First-principles data

With DFT-r2SCAN, we obtain for tetragonal Rh3TiLa2Ge4 (P-4m2, tetragonal) an interband contribution to ε2 at 0.5 eV of 56, an interband contribution to ε2 at 0.75 eV of 36, an interband contribution to ε2 at 1 eV of 27, an interband contribution to ε2 at 1.25 eV of 28, an interband contribution to ε2 at 1.5 eV of 27 and an interband contribution to ε2 at 2 eV of 14.

Calculations on hexagonal AuYGe (P63mc, hexagonal) with DFT-r2SCAN yield a total DOS at the Fermi energy calculated with SOC of 0.10 per eV per atom.

With DFT-r2SCAN, we obtain for tetragonal Ga5Co2Zr (I4/mmm, tetragonal) an interband contribution to ε2 at 3 eV of 17 and an interband contribution to ε2 at 5 eV of 13.

Calculations on tetragonal In2Ba5Sb (I4/mcm, tetragonal) with DFT-r2SCAN yield an indium electric field gradient (Vzz) of 5.84 ×10²¹ V/m², a quadrupole asymmetry parameter for indium of 0.32, an absolute value of the nuclear quadrupole coupling constant of indium of 109 MHz, a highest In NQR frequency of 18.0 MHz, an antimony electric field gradient (Vzz) of 3.17 ×10²¹ V/m² and a quadrupole asymmetry parameter for antimony of 0.00.

Calculations on monoclinic Zr6BeK3Cl15 (C2/c, monoclinic) with r2SCAN+rVV10 yield a Bader volume averaged over K sites of 22.5 Å^3, a Bader volume averaged over Be sites of 13.3 Å^3, a Bader volume averaged over Zr sites of 14.5 Å^3 and a Bader volume averaged over Cl sites of 30.5 Å^3.

With DFT-r2SCAN, we obtain for orthorhombic Au2AgMg8 (Immm, orthorhombic) a Bader volume averaged over Mg sites of 7.7 Å^3, a Bader volume averaged over Ag sites of 51.0 Å^3 and a Bader volume averaged over Au sites of 51.4 Å^3.

Calculations on BaSn2Bi (Cmcm) with r2SCAN+rVV10 yield a per-atom electron population of the occupied Ba(5p) states of 6.0, an occupied Ba 5p band centre relative to EF of -13.62 eV, a per-atom electron population of the occupied Sn(5s) states of 1.7, an occupied Sn 5s band centre relative to EF of -6.72 eV, a per-atom electron population of the occupied Sn(5p) states of 2.7 and an occupied Sn 5p band centre relative to EF of -2.22 eV.

Calculations on cubic InZr7 (Fm-3m, cubic) with DFT-r2SCAN yield an indium electric field gradient (Vzz) of 0.00 ×10²¹ V/m².

With DFT-r2SCAN, we obtain for monoclinic UAc2Ba3As6 (C2/m, monoclinic) an Eg (r2SCAN, no SOC) of 0.65 eV.

Calculations on monoclinic Al3Ho2Si2 (C2/m, monoclinic) with DFT-r2SCAN yield a heat of formation of -0.59 eV atom⁻¹.

With DFT-r2SCAN, we obtain for triclinic InAu8Sb2 (P-1, triclinic) a heat of formation of -0.01 eV atom⁻¹.

Calculations on tetragonal PdNbTi (P4/nmm, tetragonal) with DFT-r2SCAN yield a ħω_p (intraband, unscreened) of 4.12 eV, a minimum unscreened plasma energy over polarizations of 3.29 eV, a lowest plasmon frequency of 11.49 eV, a plasmonic figure of merit −ε′/ε″ at 633 nm of 0.09, a fraction of incident sunlight absorbed by an opaque specimen of 36 % and a luminous transmittance of a 10 nm thick film of 17 %.